Computed values

compound & symmetry & method & result \\
\hline
Zr5AsP4 & Immm & r²SCAN & electrons per atom (filled shells, Zr 4d) 3.1; band centre from the Fermi level (filled shells, Zr 4d) -3.55 eV; electrons per atom (filled shells, As 4s) 1.5; band centre from the Fermi level (filled shells, As 4s) -12.01 eV; electrons per atom (filled shells, As 4p) 3.8; band centre from the Fermi level (filled shells, As 4p) -4.01 eV \\
Sc4Co3Ga & P4/mmm & r²SCAN & electrons per atom (filled shells, Ga 4p) 2.9; band centre from the Fermi level (filled shells, Ga 4p) -2.20 eV \\
ClPrS & P21/c & r2SCAN+rVV10 & electrons per atom (filled shells, Pr 5d) 1.7; electrons per atom (filled shells, S 3p) 4.7; band centre from the valence band top (filled shells, S 3p) -1.36 eV; electrons per atom (filled shells, Cl 3p) 5.5; band centre from the valence band top (filled shells, Cl 3p) -2.95 eV \\
CeH4Ru & Cmcm & r²SCAN & electrons per atom (filled shells, H 1s) 1.1; band centre from the Fermi level (filled shells, H 1s) -5.97 eV \\
NbW4Si10 & I4/mmm & r²SCAN & electrons per atom (filled shells, Nb 4d) 4.7; band centre from the Fermi level (filled shells, Nb 4d) -2.72 eV; electrons per atom (filled shells, W 5d) 5.4; band centre from the Fermi level (filled shells, W 5d) -3.23 eV; electrons per atom (filled shells, Si 3p) 2.7; band centre from the Fermi level (filled shells, Si 3p) -4.78 eV \\
Pd2CuZn3 & P4/mmm & r²SCAN & electrons per atom (filled shells, Pd 4d) 9.6; band centre from the Fermi level (filled shells, Pd 4d) -3.36 eV; electrons per atom (filled shells, Cu 3d) 9.8; band centre from the Fermi level (filled shells, Cu 3d) -3.39 eV; electrons per atom (filled shells, Zn 3d) 10; band centre from the Fermi level (filled shells, Zn 3d) -7.58 eV \\
Br6CuScTl & C2 & r2SCAN+U+rVV10 & electrons per atom (filled shells, Tl 6s) 1.9; band centre from the valence band top (filled shells, Tl 6s) -3.34 eV; electrons per atom (filled shells, Tl 6p) 0.8; electrons per atom (filled shells, Cu 3d) 9.5; band centre from the valence band top (filled shells, Cu 3d) -3.41 eV; electrons per atom (filled shells, Sc 3d) 1.5 \\
CdNa2O4Zn2 & C2/m & r²SCAN & electrons per atom (filled shells, Cd 4d) 9.9; band centre from the valence band top (filled shells, Cd 4d) -6.82 eV; electrons per atom (filled shells, Zn 3d) 9.9; band centre from the valence band top (filled shells, Zn 3d) -5.08 eV; electrons per atom (filled shells, O 2p) 5.3; band centre from the valence band top (filled shells, O 2p) -2.14 eV \\